DFT results

- R-Nb2O5 [C2/m], (110) surface, 3.7 Å film: LAK (remark: doubtful: it includes the strain energy of another functional's geometry) surface energy 0.63 J/m²
- Zr$_4$CuHg [P4/mmm]: PBEsol density of states within about 0.4 eV of the Fermi level 0.833 states/eV per atom
- SnGe$_2$Si$_9$ [Cm]: GFN1-xTB (tight binding) volume 23.0 Å³ per atom
- ordered Hf$_{0.25}$Ti$_{0.75}$O$_2$ [C2/m], neutral Hf antisite on the Ti site (Hf$_{Ti}$) (site 1 of 2), supercell of 36 atoms: PBE calculated widest gap near the Fermi level 2.054 eV, calculated gap between filled and empty levels 2.054 eV
- Ta$_3$GeSi$_5$, (001) surface slab, ~13 Å thick ({0001} of the parent hexagonal lattice), outermost Si replaced by Sn: r²SCAN calculated band gap 0.00 eV
- (110)-oriented Ti$_2$CuAl surface [Pmmm], 6.9 Å thick layer: rev-vdW-DF2 calculated band gap 0.00 eV
- InGaAlN3 [P3m1], Pb substituting for Ga, 1 in 4: PBEsol+D3(BJ) (remark: doubtful) net spin moment of the cell 0.110 μB, largest spin moment on one atom 0.021 μB
- InGaAlP$_3$ [P3m1], neutral P antisite on the Al site (P$_{Al}$), supercell of 24 atoms: PBE+D3(BJ) calculated gap between filled and empty levels 0.000 eV
- (11$\bar{2}$0)-oriented ordered MgS$_{0.25}$Se$_{0.75}$ surface [P$\bar{6}$m2], 11.1 Å thick layer: HSE06@PBE calculated smallest direct gap 3.093 eV
- cubic Li$_3$Bi, Pb substitutional on Li (Pb$_{Li}$) (next to 4 Bi and 4 Li), site fraction 1/24: PBEsol (remark: doubtful) net spin moment of the cell 0.327 μB, largest spin moment on one atom 0.012 μB
- 6H-LiBa$_3$Ru$_2$O$_9$, Pt substitutional on Ru (Pt$_{Ru}$), site fraction 1/4: revPBE (remark: not the ground state; doubtful: it includes the strain energy of another functional's geometry) substitution energy 1.50 eV
- PbSi$_2$Ge$_3$ [Imm2], As substitutional on Ge (As$_{Ge}$) (next to 2 Pb and 2 Si), with 16.7% arsenic: PBEsol density of states within about 0.4 eV of the Fermi level 0.249 states/eV per atom